{"formula": "CsCl-type RhAl(110)", "case": "top layer RhAl, then RhAl", "xc": "r2SCAN", "direction-averaged surface stress (tensile positive) [N/m]": 3.6}
{"formula": "C12H16Br2N2Na2O7S2", "sg": "C2", "xc": "HSE06", "calculated energy band gap of an isolated layer [eV]": 4.59}
{"formula": "hexagonal Tb5Sb3(10-11)", "sg": "P6_3/mcm", "case": "top layer Sb, then Tb", "xc": "r²SCAN+rVV10", "electron work function [eV]": 3.33}
{"formula": "kyawthuite (BiSbO4)", "sg": "C2/c", "case": "self-trapped hole", "xc": "r2SCAN", "polaron self-trapping energy [eV]": 0.43, "energy level above the valence band maximum [eV]": 1.44, "structural distortion energy ΔE_dist [eV]": 1.01, "activation energy for hopping [eV]": 0.06}
{"formula": "tetragonal SrCoP(001)", "sg": "P4/nmm", "case": "top layer Sr, then P", "xc": "r²SCAN+rVV10", "electron work function [eV]": 3.21}
{"formula": "MgMnIn4Se8", "sg": "R3m", "case": "(10-11) surface, ending in half a plane of In over Mg", "xc": "r²SCAN+rVV10", "electron work function [eV]": 5.34}
{"formula": "alpha-Ga4GeO8", "sg": "C2/m", "case": "Al_Ge", "xc": "r²SCAN with HSE06 band edges", "ZPL (e⁻ capture at q = 0) [eV]": 2.77, "relaxation energy for electron capture in charge state 0 [eV]": 1.14, "mean phonon energy ħω for electron capture at q = 0 [meV]": 62, "HR factor S, lower limit (e⁻ capture, charge state 0)": 18.4, "classical barrier height Eb for radiationless electron capture at defect charge 0 [eV]": 0.58, "emission peak energy for radiative electron capture in charge state 0 [eV]": 1.63}
{"formula": "monoclinic Bi4Ti3O12", "case": "F_O, 2a site (0.57, 0.46, 0.67), most favorable growth conditions for the defect", "xc": "r²SCAN with HSE06 band edges", "remark": "further charges may be stable", "defect formation energy of the +1 charge state for EF at the valence band edge [eV]": -2.18}
{"formula": "BaNiO2", "sg": "Cmcm", "case": "(110) surface, ending in Ba over O", "xc": "r²SCAN+U", "surface formation energy [J m-2]": 0.76}
{"formula": "monoclinic ordered Mg0.8Zn0.2O", "sg": "C2/m", "case": "Al_Mg, 4i site at (0.2, 0, 0.8), under the growth conditions most favorable for the defect", "xc": "r²SCAN with HSE06 band edges", "formation energy for EF in the middle of the band gap [eV]": 0.18}
{"formula": "rhombohedral MnFe3Si4(10-11)", "sg": "R3", "case": "top layer FeSi, then MnSi", "xc": "r2SCAN", "electron work function [eV]": 4.41}
{"formula": "orthorhombic MnSiN2(100)", "sg": "Pna2_1", "case": "top layer N, then MnSi, from the bulk band edges", "xc": "HSE06", "electron affinity (EA) [eV]": 1.58}
{"formula": "tetragonal MnCo4Ga5(001)", "sg": "P4/mmm", "case": "top layer Mn, then Ga", "xc": "r2SCAN", "electron work function [eV]": 3.63}
{"formula": "tetragonal Sc2TeO6", "sg": "P4_2/mnm", "case": "Mn_Sc", "xc": "r²SCAN with HSE06 band edges", "free-to-bound emission linewidth at room temperature (electron capture in charge state +1) [eV]": 0.65}
{"formula": "CaCo2O4", "sg": "Pnma", "case": "C on O's site, site 4c at 0.3 0.25 0.85", "xc": "r²SCAN with HSE06 band edges", "remark": "further charges may be stable", "(0/−) level relative to the valence band maximum [eV]": 2.63, "(0/−) level's depth below the conduction band minimum [eV]": 0.93}
{"formula": "rhombohedral CoBO3", "sg": "R-3c", "case": "F_O", "xc": "r²SCAN with HSE06 band edges", "unpaired electron number in the q = +1 state": 0.00, "unpaired electron number in the q = 0 state": 3}
{"formula": "cubic ordered Ge0.125Si0.875(100)", "sg": "P-43m", "case": "top layer GeSi, then 2 Si", "xc": "r2SCAN", "electron work function [eV]": 5.18}
{"formula": "monoclinic YSbSe3", "sg": "P2_1/m", "case": "F_Se, 2e (0.1, 0.25, 0.66)", "xc": "r²SCAN+rVV10 with HSE06 band edges", "(+/0) level relative to the valence band maximum [eV]": 0.79, "(+/0) level's depth below the conduction band minimum [eV]": 0.54}
{"formula": "Ba2TaN3", "sg": "C2/c", "case": "neutral N vacancy, site 8f at 0.19 0.34 0.37, N-rich", "xc": "r2SCAN", "energy of formation [eV]": 3.74}
{"formula": "monoclinic Pb2HgO2I2", "sg": "C2/m", "xc": "r²SCAN+rVV10", "energy above the ground-state hull [meV atom⁻¹]": 0.0, "E_coh [eV per atom]": 3.13, "mass density [g/cc]": 8.34, "SOC-corrected formation energy [eV per atom]": -0.823}
{"formula": "HfS1.487O0.513", "sg": "P-3m1", "case": "random alloy", "xc": "r²SCAN+rVV10", "volume [A^3/atom]": 21.2}
{"formula": "rhombohedral ordered CdTe0.25Se0.75", "sg": "R3m", "case": "V_Cd, 3a (0, 0, 0)", "xc": "HSE06", "remark": "further charges may be stable", "(−/2−) level relative to the valence band maximum [eV]": 0.82, "(−/2−) level's depth below the conduction band minimum [eV]": 0.10}
{"formula": "GaAs0.111Sb0.889", "sg": "F-43m", "case": "random substitutional alloy", "xc": "HSE06", "calculated band gap [eV]": 0.82}
{"formula": "orthorhombic LaCoAl4(100)", "sg": "Pmma", "case": "top layer a half-occupied layer of Al, then Al and LaCoAl", "xc": "r2SCAN", "surface formation energy [J m-2]": 1.71}